DFT results

Crystal & Space group & Case & Theory & Remark & Result \\
\hline
Cu2O(100) with 5.6 bridging OH per 100 Å² (model for the native oxide on copper) & - & reaction Ru(tmm)(CO)3 → Ru(tmm)(CO)2* + CO (Ru(tmm)(CO)3 = tricarbonyl(trimethylenemethane)ruthenium) at a full inhibitor layer of acetylacetone (enol) (bound by Hacac + OH* → C5H7O2* + H2O; 2.8 per nm²), 10 Pa gas pressure, 1.43 nm² cell & transition-state theory on HSE06-D3(BJ)//r2SCAN+rVV10 & not checked against measurements; a higher saddle may lie on the way; from a constrained structure, not a true saddle; the constraint may raise the top; with estimated vibrations & log10 of the rate constant of the reaction from the adsorbed state in s⁻¹ (250 °C) -19.0 \\
extra Mg atom in porous organosilicate glass (SiCOH) with two methyl groups to three Si & - & charge +1 e, most stable site in each amorphous cell, cell-averaged & r²SCAN & this method missed its lab check; the glass is a bond-switching model & distance from Mg to its nearest atom 2.13 Å \\
gaseous SiCl2I & - & name: dichloroiodosilyl radical & ωB97X-D3(BJ) & - & harmonic wavenumber (mode 1 of 6 in ascending order) 120 cm-1; harmonic wavenumber (mode 2 of 6 in ascending order) 135 cm-1; harmonic wavenumber (mode 3 of 6 in ascending order) 209 cm-1; harmonic wavenumber (mode 4 of 6 in ascending order) 371 cm-1; harmonic wavenumber (mode 5 of 6 in ascending order) 545 cm-1; harmonic wavenumber (mode 6 of 6 in ascending order) 592 cm-1 \\
O-transfer step from adsorbed OBO to the Ru(10-15) surface, OBO* → BO* + O* & - & - & harmonic transition-state theory on RPBE//rev-vdW-DF2 & - & log10 of the forward rate constant in s⁻¹ (200 °C) 2.0; log10 of the forward rate constant in s⁻¹ (300 °C) 4.0; log10 of the forward rate constant in s⁻¹ (400 °C) 5.3; log10 of the backward rate constant in s⁻¹ (300 °C, per site at unit coverages) 1.4 \\
amorphous phase of In-Ga-Zn-O with 4:2:3 cation stoichiometry & - & O atom (bonded to 3 In at 2.03 to 2.08 Å), defect-free, melt-quenched sample 1 & LAK on r2SCAN geometries & such values missed their lab check; a learned potential made the glass & quadrupole coupling C_Q of ¹⁷O 3.87 MHz \\
SiF2CH3_ad → SiFCH3_ad + F_ad on IrSi (011) (Si-terminated, axes b < a < c) & - & - & RPBE//rev-vdW-DF2 & not checked against measurements & reaction energy (each species adsorbed separately) -0.61 eV \\
titanium monocarbide (TiC) & Fm-3m & (111)-oriented surface, 17.5 Å slab cleaved between layers 1.25 Å apart to expose C and Ti on opposite faces, positions optimized in the 1×1 cell, carbon lying 1.06 Å below the highest atom of the titanium face & r²SCAN & r2SCAN probably overstates the clean faces' magnetism & outward displacement from the bulk site 0.06 Å; lateral displacement from the bulk site 0.00 Å; Bader charge -2.01 e; shortest C-Ti distance 2.058 Å; atomic magnetic moment 0.07 μB \\
the gas-phase dissociation Al(OiPr)2 → Al(OiPr) + OiPr & - & - & ωB97M-V//ωB97X-D3(BJ) & not checked against measurements & bond dissociation energy at 0 K 2.58 eV \\
gaseous WF3⁻ & - & triplet, anion of: tungsten trifluoride & ωB97X-D3(BJ) & - & zero-point energy 0.138 eV \\
gas-phase reaction SiF4 + H2S → SiF3(SH) + HF & - & - & transition-state theory on r2SCAN-D4//PBE0-D3(BJ) & not checked against measurements; the barrier from the reactants' complex may be much higher & log10 of the rate per molecule in s⁻¹ under 100 Pa of the co-reactant (200 °C) -13.4; log10 of the rate per molecule in s⁻¹ under 100 Pa of the co-reactant (300 °C) -10.5; log10 of the rate per molecule in s⁻¹ under 100 Pa of the co-reactant (400 °C) -8.4 \\
amorphous Si3N4 with surface densities of 4.3 NH2 and 4.3 NH per nm² & - & reaction N-H* + MoCl5 → N-MoCl4* + HCl at a full inhibitor layer of CF3COOH (bound by CF3COOH + NH2* → C2O2F3* + NH3; 3.4 per nm²), less one molecule per cell,, in-plane cell area 1.16 nm² & r2SCAN+rVV10 & not checked against measurements; its edge-sharing tetrahedra may be unusually reactive; one patch of a glass that a learned potential made; the slab has a lower form & transition-state energy (relative to the separated reactants) 0.18 eV; activation barrier (from the adsorbed state) 1.30 eV; shift of the transition-state energy by the inhibitor (inhibited less uninhibited surface, each at its best site) 1.18 eV; reaction energy (from the separated reactants to the adsorbed products) -0.03 eV; reaction energy (from the separated reactants to the separated products) 0.01 eV \\
hydroxylated monoclinic HfO2(-111), with 2.3 terminal OH and 2.3 bridging OH per nm² & - & gain peak (mostly the O-H stretch of hydrogen-bonded OH bonded to two Hf; the lower in wavenumber of 2 such) in the infrared difference spectrum (after less before, reacting groups only, field normal to the surface, 20 cm-1 line width) of the step O-H* + Hf(OMe)4 → O-Hf(OMe)3* + MeOH, 1.3 nm² cell & r2SCAN+rVV10 & not checked against measurements; the product may have lower forms & infrared intensity gained (per cell, as that of one line of the same height) 17 km/mol \\
alpha-aluminum oxide & - & O vacancy defect, charge +1, spin 1/2, about C2 symmetry, nucleus: O with 4 Al at 1.84 to 1.98 Å, 1.84 Å from the atom with the most spin, mean of 2 alike & HSE & - & isotropic ¹⁷O hyperfine coupling a -11.1 MHz; axial ¹⁷O hyperfine coupling b (A∥ = a + 2b) -2.62 MHz; quadrupole coupling eQVzz/h of ¹⁷O 2.26 MHz; field-gradient asymmetry η 0.60; net spin on the atom (in its Voronoi cell) 0.018 electrons; net s spin on the atom (in its PAW sphere) 0.001 electrons \\
AlN(0001) with 75% of the surface Al atoms bearing NH2 and 25% bearing NH3 & - & reaction N-H* + Ru(PhEt)(Et-chd) → N-Ru(PhEt)(Et-chd·H)* (Ru(PhEt)(Et-chd) = (1-ethyl-1,4-cyclohexadiene)(ethylbenzene)ruthenium), in-plane cell area 1.00 nm² & ωB97M-V//r2SCAN+rVV10 & r2SCAN+rVV10 missed its lab check on barriers; a lower path may exist; crowded by its periodic images; the polar slab has an unscreened field & activation barrier (from the adsorbed state) 3.09 eV \\
wurtzite CoO(0001) with 5.7 bridging OH per nm² (a model of cobalt's native oxide) & - & reaction MoOF4 → MoOF3* + F*, 1.40 nm² cell & HSE06-D3(BJ)//r2SCAN+rVV10 & r2SCAN+rVV10 missed its lab check on barriers; a higher saddle may lie on the way; includes a rearrangement of the surface; other bonds change too & activation barrier (from the adsorbed state) 0.75 eV \\
isolated neutral O–Ti atom pair & - & CM-frame energies, classical scattering off the repulsive wall of the lowest electronic state found & scalar-relativistic Hartree-Fock & not checked against measurements & momentum-transfer cross section (at 100 eV) 2.02 Å²; momentum-transfer cross section (at 300 eV) 1.20 Å²; momentum-transfer cross section (at 1000 eV) 0.575 Å²; momentum-transfer cross section (at 3000 eV) 0.234 Å² \\
lone Pd atom on free-standing graphene with a triangular tetravacancy (central C and its three neighbours missing) singly H-terminated at its 6 rim sites & - & - & r2SCAN+rVV10 & not checked against measurements; leaving the opening costs more & barrier to pass through the sheet from where it lands 0.48 eV \\
first transition state in the aqueous cleavage of the Si-F bond of Si(OH)F2-F by water & - & 3 further explicit waters, in pure water, associative path; at this point: Si-O forms & B3LYP-D4/C-PCM & - & Si-F distance (bond to the leaving group) 1.596 Å; magnitude of the imaginary frequency 56 cm-1; Si-O distance (forming bond) 2.507 Å; angle between the forming bond and the bond to the leaving group 76 degrees \\
CH4 on the Si-terminated (111) surface of NiSi2 & - & - & optB88-vdW//rev-vdW-DF2 & the same calculation in rev-vdW-DF2 missed its lab check on binding energies & harmonic free energy of adsorption at 10 Pa (200 °C) 0.62 eV; harmonic free energy of adsorption at 10 Pa (300 °C) 0.77 eV; harmonic free energy of adsorption at 10 Pa (400 °C) 0.91 eV \\
amorphous Al2O3 on amorphous InGaZn4O7 & - & O atom (bonded to 3 Al at 1.81 to 2.02 Å; 4.3 Å from the defect's centre; 5.2 Å into the amorphous Al2O3 from the interface) at an O vacancy (charge +2; 5.1 Å into the amorphous Al2O3 from the interface) in a stack & HSE & one small model of the interface; includes a wider rearrangement of the stack & intrinsic-atomic-orbital (IAO) charge of O (ground state) -0.89 e \\
HN(CH3)2 adsorbed on N/Ti-terminated TiN(100) & - & - & RPBE//rev-vdW-DF2 & the same calculation in rev-vdW-DF2 missed its lab check & adsorption energy (negative if bound) -0.19 eV; formation energy (against CH4(g), NH3(g) and H2(g)) 2.00 eV \\
L10 PtCd & - & relaxed using the r2SCAN functional & r2SCAN + Boltzmann transport with a constant mean free path & this method missed its lab check; the mean Hall coefficient's sign depends on the scattering that is assumed & ordinary weak-field Hall coefficient at 295 K (negative if electron-like) (field along a) -0.531 ×10⁻¹⁰ m³/C; ordinary weak-field Hall coefficient at 295 K (negative if electron-like) (field along c) 4.00 ×10⁻¹⁰ m³/C; ordinary weak-field Hall coefficient at 295 K (negative if electron-like) (averaged over directions) 0.978 ×10⁻¹⁰ m³/C \\
a-SiO2 with an OH site density of 4.1 sites/nm² & - & reaction O-H* + Ru(dmbd)(CO)3 → O-Ru(CO)3(dmbd·H)* (Ru(dmbd)(CO)3 = tricarbonyl(2,3-dimethylbutadiene)ruthenium) at a full inhibitor layer of trimethoxy(propyl)silane (bound by Si(nPr)(OMe)3 + H* → SiC5H13O2* + CH4O; 2.8 per nm²), less one molecule per cell,, in-plane cell area 1.45 nm² & optB88-vdW//r2SCAN+rVV10 & not checked against measurements; an unconfirmed saddle; one patch of a glass that a learned potential made; the slab has a lower form & transition-state energy (relative to the separated reactants) 0.85 eV; activation barrier (from the adsorbed state) 2.04 eV \\
c-boron nitride & - & La substitutional on B & HSE & a charge may not be stable & highest stable charge 2 e \\
H2O on the Si-terminated (111) surface of CoSi2 precovered with 10.8 O/nm² & - & slab cell with a surface area of 1.12 nm² & rev-vdW-DF2 & the surface itself rearranges; the layer rearranges into a lower form than its reference; the layer has a lower arrangement that the search missed; may include a further rebuilding of the surface & shortest bond from adsorbate O to surface Si 1.89 Å; O-H bond length within the adsorbate 0.98 Å \\
tantalum monocarbide (TaC) & Fm-3m & 1/2[1-10](110) slip, ε⊥ = −3% (tension positive), energies as enthalpies at the resulting constant normal stress & r²SCAN & not checked against measurements & unstable stacking fault energy (relaxed only along the normal) 2460 mJ/m²; fraction of the slip at the energy's maximum (relaxed only along the normal) 0.5; greatest restoring stress (relaxed only along the normal) 34.80 GPa \\
the reaction Zn(iPr-amd)* → Zn* + iPr-amd* on Co(0001) & - & iPr-amd: N,N'-diisopropylacetamidinate & optB88-vdW//rev-vdW-DF2 & the same calculation in rev-vdW-DF2 missed its lab check & activation barrier from the adsorbed reactant 0.43 eV \\
gas-phase dissociation AlMe(OEt)⁺ → AlMe + OEt⁺ (rearranged) & - & - & ωB97M-V//ωB97X-D3(BJ) & not checked against measurements & dissociation energy at 0 K 3.25 eV \\
amorphous indium gallium oxide (In:Ga = 1:1 in atomic ratio) with interstitial chlorine & - & at a site where it relaxes in charge state -1 to a chloride ion with one Cl–Ga bond of 2.52 Å and two Cl–In bonds of 2.70 and 2.80 Å, Fermi level at the CBM, relative to ½Cl2 & HSE06 (relaxed in HSE06) & a learned potential made the glass; not checked against measurements; one site in one model & formation energy (charge -1) 0.51 eV \\
AlCl* on Al/Ni-terminated NiAl(110) & - & - & rev-vdW-DF2 & - & zero-point energy change on adsorption 0.04 eV; net Bader charge on the adsorbate 0.67 e; work function change on adsorption (one adsorbate per 0.94 nm²) 0.29 eV; highest harmonic wavenumber of the adsorbate 558 cm-1 \\
SiCl4* → SiCl3* + Cl* on C49 TiSi2(021) (Si-terminated, a < c < b setting) & - & - & RPBE//rev-vdW-DF2 & DFT didn't follow the whole path; the reactant is unbound in this method, so this means little & activation barrier from the adsorbed reactant 0.99 eV \\
one molybdenum atom incorporated on the cobalt sublattice of CoAl at 0.2 Å below the Al/Co-terminated (110) face & - & - & rev-vdW-DF2 & this method missed its lab check on pure metals & substitution energy (Mo taken from solid Mo, Co returned to ferromagnetic solid Co) 1.61 eV; segregation energy (from the like site 4.1 Å deep, negative if this site is favored) -0.79 eV \\